Simulation summary

Compound, Space group, Case, Theory, Result
Hf4AuGa, I422, -, PET-MAD-S 1.6 (machine-learned potential), VRH shear modulus G 61.45 GPa; E_Hill 156.9 GPa; c11 193.5 GPa; c12 74.43 GPa; c13 72.47 GPa; c33 231.3 GPa
TiTe (titanium monotelluride), Pnma, -, r2SCAN, a-axis length 6.791 Å; unit cell dimension b 3.783 Å; length of lattice vector c 6.718 Å; ρ 6.753 g/cm^3; ⟨dNN⟩ 2.702 Å
antiperovskite Sr3SnO, Pm-3m, -2.4% biaxial strain in the (001) plane, LDA, mean atomic volume 24.7 Å³ per atom
Zr3InB, Pm-3m, -, PET-MAD-S 1.6 (machine-learned potential), mean atomic volume 20.3 Å³ per atom